Simulation summary

| compound | method | remark | result |
|---|---|---|---|
| β-TeO3 (01-12)/orthorhombic Ca2Sn (100) | r2SCAN+rVV10 with HSE06 band edges | - | valence offset (film less substrate) -3.51 eV; conduction offset (film less substrate) -0.74 eV |
| cubic MgTe2 (100)/orthorhombic Ba2ZnSb2 (010) | r2SCAN+rVV10 with HSE06 band edges | - | valence offset (film less substrate) -0.31 eV; conduction offset (film less substrate) 0.82 eV |
| monoclinic SrBi2O4 (100)/rhombohedral KYS2 (10-14) | r2SCAN+rVV10 with HSE06 band edges | - | valence offset (film less substrate) -0.60 eV; conduction offset (film less substrate) -0.32 eV |
| P63/mmc MoS2(0001) on P42/ncm AuBr(001) | r2SCAN+rVV10 with HSE06 band edges | - | valence offset (film less substrate) 0.13 eV; conduction offset (film less substrate) -0.93 eV |
| chalcopyrite MgGeAs2 (110)/tetragonal CdGeAs2 (110), coincidence cell 3 | r2SCAN+rVV10 with dielectric-dependent hybrid r2SCAN band edges | this method missed its lab check | valence offset (film less substrate) -0.34 eV; conduction offset (film less substrate) 0.89 eV |
| cubic AlAs (111)A/cubic CdS (111)B, coincidence cell 3 | HSE06 | not checked against measurements | valence offset (film less substrate) 0.73 eV; conduction offset (film less substrate) 0.60 eV |
| post-perovskite CaPtO3 (010)/chalcopyrite CuBS2 (110) | r2SCAN+rVV10 with HSE06 band edges | - | valence offset (film less substrate) -0.63 eV; conduction offset (film less substrate) -0.26 eV |
| P-4m2 AlInP2(100) [zincblende (110)] on Pmc21 ScAlN2(110) [wurtzite (10-10)] | r2SCAN+rVV10 with HSE06 band edges | - | valence offset (film less substrate) 1.48 eV; conduction offset (film less substrate) -0.54 eV |
| orthorhombic GeS (100)/B3 AlSb (110) | r2SCAN+rVV10 with HSE06 band edges | - | valence offset (film less substrate) -0.83 eV; conduction offset (film less substrate) -0.69 eV |
| tetragonal Ca2ZnN2 (001)/cubic YN (100) | r2SCAN+rVV10 with HSE06 band edges | - | valence offset (film less substrate) -0.03 eV; conduction offset (film less substrate) 0.50 eV |
| cubic ZrO2 (110)/sillenite-type Bi12SiO20 (110) | r2SCAN+rVV10 with HSE06 band edges | - | valence offset (film less substrate) -0.84 eV |
| cubic BeSe (110)/orthorhombic BeSiN2 (010) | r2SCAN+rVV10 with HSE06 band edges | - | valence offset (film less substrate) 1.72 eV; conduction offset (film less substrate) -1.45 eV |